First-principles data

The reaction Ga-O + H2O → Ga-OH + H-O of one molecule with one Ga-O bond in amorphous Ga2O3 (at one 1.79 Å bond picked for a low product, with the attacked Ga bonded to 4 O, and the leaving O to 2 Ga at an angle of 103° to the bond, with the molecule beside it, before it reacts) was studied in r2SCAN+rVV10 (remark: a learned potential made the glass; other bonds change too), where its QTAIM charge of the attacked Ga center equals 1.91 e, its partial charge (Bader) on the leaving O equals -1.25 e, its atoms-in-molecules (AIM) net charge of the molecule's oxygen equals -1.31 e and its net atomic charge of the transferred H from Bader analysis equals 0.65 e.

The reaction Ga-O + HF → Ga-F + H-O of one molecule with one Ga-O bond in a-InGaZnO₄ (after reaction at one 1.84 Å bond chosen for a low-lying TS, a site with 4 O neighbors on the attacked Ga and 3 Ga on the leaving O, at 114° and 152° to the bond) was studied in r2SCAN+rVV10 (remark: a learned potential made the glass; other bonds change too; the molecule falls apart with no barrier; the attacked bond doesn't fully break), where its QTAIM charge of the attacked Ga center equals 1.93 e, its partial charge (Bader) on the leaving O equals -1.32 e, its atoms-in-molecules (AIM) net charge of the molecule's fluorine equals -0.82 e and its net atomic charge of the transferred H from Bader analysis equals 0.64 e.